HSE06 run on alpha-GaN, strontium-for-gallium substitution (Sr_Ga), charge 0, spin 1/2, about Cs symmetry, nucleus: Ga with 4 N at 1.92 to 1.98 Å, 1.98 Å from the atom with the most spin finished: ⁶⁹Ga quadrupolar coupling constant C_Q = 26.9 MHz, asymmetry of the EFG tensor = 0.41, Voronoi atomic spin population ρ = -0.005 electrons, l = 0 projected spin population in the atom's PAW sphere = -0.004 electrons, net p-electron spin within the atom's projector augmented-wave sphere = -0.011 electrons, atomic d spin population ρ_d (PAW sphere) = 0.008 electrons